Calculated properties

[PBEsol on r2SCAN+rVV10 geometries] w-Al₀.₈₆B₀.₁₄N(0001) capacitor (Ir(111) electrodes, shorted, V = 0), monodomain ferroelectric 8 cation layers thick, fcc Ir strained to be commensurate with it, less abundant cation ordered into zigzag chains, sharp interfaces (remark: the same calculation in HSE06 missed its lab check): φBn at the interface where P points from the electrode into the film = 3.04 eV, EC − EF at the interface that the polarisation points towards = 2.44 eV, φBp at the interface where P points from the electrode into the film = 1.33 eV, Schottky barrier for holes ΦBp (P toward the contact) = 1.94 eV
[HSE06 ΔSCF] SiO₂/4H-SiC stack with (0001) and (000-1) interfaces, C atom (bonded to 1 H at 1.09 Å and 3 Si at 1.86 to 1.87 Å; bonded to the added H; 3.9 Å into the 4H-SiC from the interface at the Si face (0001) of 4H-SiC) at a Si vacancy with added 2 H (charge 0; 3.0 Å into the 4H-SiC from the interface at the Si face (0001) of 4H-SiC) in a stack (remark: atoms' shifts narrowly missed their lab check; one small model of the interface): ΔEB(C 1s) relative to the same atom in the defect-free system = 0.01 eV
[PBEsol on HSE06 geometries] orthorhombic HfO₂ in Pca2₁, oxygen-site vacancy complexed with a titanium-for-hafnium substitution, +1 charge state, spin-1/2, at the O site with 4 Hf neighbors at an average distance of 2.18 Å, near-C1 symmetry (remark: the electron may be partly the host's own): total spin population on the Hf atoms = 0.10 electrons, total spin population on the O atoms = 0.17 electrons, total spin population on the Ti atoms = 0.73 electrons
[r2SCAN] amorphous In-Ga-Zn-O (In:Ga:Zn = 1:3:2), O atom (bonded to 1 In, 1 Ga and 1 Zn; 3.26 Å from the defect) at interstitial H (charge +1; as a hydroxyl; nearest metals Zn at 2.3 Å, In at 2.6 Å, Ga at 2.8 Å, Zn at 2.9 Å and Ga at 2.9 Å) (remark: such values missed their lab check; a learned potential made the glass; includes a lasting rearrangement of the glass): ¹⁷O C_Q = 4.11 MHz, EFG asymmetry parameter η = 0.48
[HSE06 (partly with r2SCAN force constants) + T-matrix] MgO, antimony-for-magnesium substitution, charge state -1 (remark: not checked against measurements; the defect's scattering is probably a little low; a charged defect's resonance can depend on the cell's size): ν_res, lowest resonant scattering frequency of phonons, sharp or broad, from phase shifts = 1.8 THz
[PBEsol] adsorbed Mn monomer on Al(111) stretched biaxially by 1.5% (remark: the same calculation in r2SCAN+rVV10 missed its lab check on metal adatoms): ΔE_ads from the free atom (negative = exothermic) = -2.572 eV
[r2SCAN] amorphous Ga-Zn oxide (Ga:Zn = 1:2), Zn atom (neighbours O at 1.89, 1.91 and 1.92 Å; nearest metal Zn at 2.82 Å; 2.14 Å from the defect) at an O vacancy holding one H (charge 0; as H on metal; the missing O was bonded to 1 Ga and 3 Zn; nearest metals Zn at 1.7 Å, Zn at 2.0 Å, Zn at 2.1 Å, Ga at 2.2 Å and Zn at 3.3 Å) (remark: not checked against measurements; a learned potential made the glass; the isotropic part lacks core polarization; this form is never the stable one in HSE06): A_iso(⁶⁷Zn) = 64.2 MHz, ⁶⁷Zn hyperfine principal value (smallest in magnitude) = 54.8 MHz, intermediate-magnitude ⁶⁷Zn A-tensor principal component = 60.5 MHz, principal value of A(⁶⁷Zn) with the largest magnitude = 77.3 MHz
[PBEsol ΔSCF on r2SCAN+rVV10 geometries] α-Al₂O₃ (0001) (hydroxylated, bridging OH: 15.3 nm⁻²), Co atom (in C2CoO2; bonded to 2 C, and to 2 O of the surface) of the adsorbed product of the step O-H* + CoCp(CO)2 → O-Co(CO)2* + CpH, surface concentration Γ = 0.73 nm⁻² (remark: not checked against measurements; the product may have lower forms; less sure, as electrons probably drifted into a level that the hole pulls down; less sure for a transition metal in a compound): Co 2p3/2 core-level shift relative to Co bonded to 7 C in gas-phase CpCo(CO)2 = -1.71 eV
[r2SCAN ΔSCF on r2SCAN+rVV10 geometries] hydroxylated w-ZnO(0001) with a bridging OH coverage of 5.6 nm⁻², O atom (in C2H7GaNO; bonded to H and Ga) of the adsorbed product of the step O-Ga(NMe2)2* + H2O → O-Ga(NMe2)(OH)* + HNMe2 (earlier: Ga(NMe2)3 monomer binds at O-H and loses NMe2 as HNMe2), surface concentration Γ = 0.92 nm⁻² (remark: not checked against measurements; the slab has an unscreened polarization field; the product may have lower forms): ΔEB(O 1s) relative to O bound to 2 H in H₂O(g) = -5.53 eV, initial-state component of the O 1s binding energy shift with respect to O coordinated by 2 H atoms in gaseous H₂O = -2.74 eV, O 1s final-state shift (screening part only) vs. O bonded to 2 H in H₂O(g) = -2.79 eV
[r2SCAN] tetragonal ZrAl₃ in I4/mmm, D0₂₃, shear on the (001) plane in the [110] direction, remaining stress components relaxed to zero: minimum eigenvalue of the acoustic tensor at 17.5% shear strain = 32.6 GPa
[r2SCAN] amorphous Ga-Zn oxide (Ga:Zn = 5:1), O atom (bonded to 2 Ga and 1 Zn at 1.83 to 2.05 Å) (the higher in coupling of 2 such), defect-free, quenched sample 4 (remark: such values missed their lab check; a learned potential made the glass): ¹⁷O C_Q = 5.21 MHz, EFG asymmetry parameter η = 0.60
[LAK on r2SCAN geometries] amorphous In-Ga-Zn-O (In:Ga:Zn = 3:2:1), O atom (bonded to 1 In and 2 Ga; 3.16 Å from the defect) at an O vacancy (charge +2; the missing O was bonded to 1 In and 2 Ga; nearest metals In at 2.2 Å, Ga at 2.4 Å, Ga at 3.2 Å, In at 3.7 Å and Ga at 3.8 Å) (remark: such values missed their lab check; a learned potential made the glass): ¹⁷O C_Q = 3.45 MHz
[HSE06 on r2SCAN geometries] amorphous ternary oxide containing gallium and zinc in a mole ratio of 1 to 5, Zn atom (bonded to 4 O at 1.92 to 2.08 Å) (the higher in coupling of 2 such), quenched, defect-free, sample ID 6 (remark: such values missed their lab check; a learned potential made the glass): ⁶⁷Zn quadrupolar coupling constant C_Q = 23.4 MHz
[r2SCAN-D4/SMD//B3LYP-D4] aqueous B-O bond cleavage of [B(OH)₃-OSiH₃]⁻ (borosilicate glass cluster model) by HF, 3 extra explicit H2O, [etchant] = 1 M, dissociative mechanism (remark: this method missed its lab check): Gibbs energy of activation at 25 °C taken as the largest increase from the reactants or any preceding minimum = 36.7 kJ/mol, log10(k_Eyring/s⁻¹) per bond at 25 °C with 1 mol/L etchant = 6.4
[r2SCAN+rVV10] amorphous SiO_x (x = 1.75) in a supercell of composition Si₄₀O₇₀, reaction Si-Si + NH3 → Si-NH2 + H-Si of one molecule with one Si-Si bond, at a 2.31 Å bond chosen as representative, where the Si under attack is bound to 3 O and 1 Si and the departing Si to 3 O and 1 Si, the latter's back bonds at 104°, 112° and 113° to the bond (remark: barely checked against measurements; the glass is a bond-switching model; other bonds change too; probably about 0.2 eV too low, to judge by coupled cluster on molecules; includes the molecule's move from another atom, where it may react more easily): activation energy Ea from the lowest-energy pre-reaction state at the bond = 2.88 eV
[r2SCAN ΔSCF on r2SCAN+rVV10 geometries] bare TiN(100), Zr atom (in C9H17N2Zr; bonded to 2 N and 5 C, and to N of the surface) of the adsorbed product of the step ZrCp(NMe2)3 → Zr(C5H5)(NMe2)2* + NMe2*, coverage 0.86 per nm² (remark: its lab check passed, but had no case like this; the program warned about the relaxation's electronic state; its calibration, in a metal, may not carry over; the product may have lower forms; less sure for a transition metal in a compound): Zr 3d5/2 binding energy (referenced to the Fermi level, calibrated to one measured line) = 180.04 eV
[rev-vdW-DF2] reaction Rh(EtCp)(cod)* + O* → Rh(cyclo[CCH2CH2CHCHCH2CH2CH])(EtCp)* + OH* on Rh(211) precovered with 7.9 O per nm², 1.78 nm² cell, cod: 1,5-cyclooctadiene (remark: the barrier may be too high, as the path starts above the reactants' lowest state; the surface itself rearranges): breaking C-H bond distance at the TS = 1.47 Å, H-O bond length in the transition state (forming bond) = 1.25 Å, magnitude of the imaginary frequency at the transition state in the rigid-slab approximation = 1317 cm-1, net Bader charge of the adsorbate at the transition state = -0.21 e, zero-point energy contribution to the forward activation barrier = -0.15 eV
[RPBE] O vacancy close to the SiO₂/Si₀.₂₅Ge₀.₇₅(001) interface, with unstrained Si₀.₂₅Ge₀.₇₅, 0.1 Å into the Si0.25Ge0.75 from interface 1, total charge 0, reaction: Si-Si + H2 → Si-H + H-Si (remark: one path at one site in one model; may include a change elsewhere in the stack; not checked against measurements): relative energy of the transition state (zero: separated neutral site and H₂ gas molecule) = 2.62 eV, ΔEFS vs. neutral site + H₂(g) = 0.81 eV
[binary-encounter-Bethe (BEB) theory on G0W0 levels//ωB97X-D3(BJ)] gaseous TaO(OMe)2, name: dimethoxooxotantalum (remark: not checked against measurements): total electron impact ionisation cross-section at 8 eV = 0.0307 Å², total electron impact ionisation cross-section at 10 eV = 0.296 Å², total electron impact ionisation cross-section at 12 eV = 0.812 Å², total electron impact ionisation cross-section at 15 eV = 2.52 Å², total electron impact ionisation cross-section at 20 eV = 5.81 Å², total electron impact ionisation cross-section at 30 eV = 10.6 Å²
[HSE06] AlN, nitrogen interstitial complexed with a nitrogen interstitial, charge state -1, total spin 1/2, approximate point group C1: total spin population on the Al atoms = 0.08 electrons, total spin population on the N atoms = 0.92 electrons
[PBEsol] a-Si₃N₄ with NH₂ and NH surface densities of 4.3 and 4.3 nm⁻², band of the antisymmetric N-H stretch of weakly hydrogen-bonded NH2 bonded to Hf and Si (one mode per cell) at the reacting site after the step N-H* + HfCl4 → N-HfCl3* + HCl, 1.2 nm² per periodic cell (remark: not checked against measurements; one small patch, and a learned potential made the glass; the product may have lower forms): IR band intensity per simulation cell (electric field along the surface normal) = 7.3 km/mol
[RPBE on r2SCAN geometries] an extra Ge atom in amorphous W64B20N16, relaxed from the largest voids, mean over sites (remark: not checked against measurements; a learned potential made the glass; the glass settled further at some sites): heat of solution relative to bulk Ge = 0.97 eV
[LAK on r2SCAN geometries] amorphous ternary oxide containing gallium and zinc in a mole ratio of 1 to 1, O atom (bonded to 1 Ga and 2 Zn; to 2 Ga and 2 Zn without the defect; 1.90 Å from the defect) at an O vacancy (charge +2; the missing O was bonded to 2 Ga and 1 Zn; nearest metals Ga at 1.9 Å, Zn at 2.0 Å, Ga at 2.7 Å, Ga at 3.3 Å and Zn at 3.4 Å) (remark: such values missed their lab check; a learned potential made the glass): ¹⁷O C_Q = 2.63 MHz
[r2SCAN+rVV10] otherwise hydrogen-terminated Si(110) surface, reaction AsH2C(CH3)3(g) → AsHC(CH3)3* + H* (dissociative adsorption) at two top atoms that face each other across a trough (bare Si and bare Si), in-plane supercell area 1.25 nm² (remark: not checked against measurements): reaction energy relative to the separated reactants = -2.64 eV